We ran DFT (r2SCAN) on SrTaGe3 [P63/mmc, no. 194] and found that its states at Fermi level with spin-orbit coupling is 0.24 per eV per atom.
We ran DFT (r2SCAN) on NiSnSe4 [Imma, no. 74] and found that its states at Fermi level with spin-orbit coupling is 0.24 per eV per atom.
We ran DFT (r2SCAN) on La3AgSn2 [Pnma, no. 62] and found that its states at Fermi level with spin-orbit coupling is 0.42 per eV per atom.
We ran DFT (r2SCAN) on Nb6AlSn [Amm2, no. 38] and found that its states at Fermi level with spin-orbit coupling is 0.52 per eV per atom.